DFT results

Calculations on thermal ALD of Rh on Rh(111) from Rh(C2H4)2(acac), then CH3OH (doses: 10 Pa for 2 s then 100 Pa for 10 s, with 5 s purges, acac: acetylacetonate) with a mean-field microkinetic model on rev-vdW-DF2 (worse than guessing on published processes) (remark: this model missed its lab check; the model has no sink for the precursor's carbon, so any that stays limits growth; saturation is unsure, as dense layers rebuild the surface; no growth of Rh, with solid C favoured; that may be false, as this functional puts deposition too far uphill) yield a net GPC (Rh, 100 °C) of 0.00 atoms/nm², a net GPC (Rh, 200 °C) of 0.00 atoms/nm², a net GPC (Rh, 300 °C) of 0.0080 atoms/nm² and a net GPC (Rh, 400 °C) of 0.045 atoms/nm².